AM05 predicts that Au$_2$AgZn [P4/mmm] has a volume of 16.0 Å³ per atom.

WC gives Ni$_2$CuAl [P4/mmm] a volume of 11.2 Å³ per atom.